Simulation summary

With r²SCAN+rVV10, we obtain for a C atom (in C6H18N3O3Sn; bonded to 3 H and N; one of 5 alike) of the adsorbed product of the step O-Sn(NMe2)3* + O3 → O-Sn(NMe2)2(NMeCH2-OOOH)* (earlier: Sn(NMe2)4 binds at O-H and loses NMe2 as HNMe2) on SiO<sub>2</sub>(101) (α-cristobalite, single SiOH: 4.9 nm⁻²) (areal coverage of 0.61 per square nanometer) (remark: the product may have lower forms) a shortest bond length C-H of 1.09 Å, a longest bond length C-H of 1.10 Å, a bond length C-N of 1.47 Å and a height above the adsorbate-free surface's top heavy atom of 1.6 Å.